DFT results

compound & symmetry & method & remark & mixing enthalpy with respect to P4/mmm La$_{4}$AgAl and P4/mmm La$_{4}$AuAl [meV atom⁻¹] \\
\hline
La8AgAuAl2 & I4/mmm & BEEF-vdW & doubtful: the cell and its end members may not have kept one structure & -4.041 \\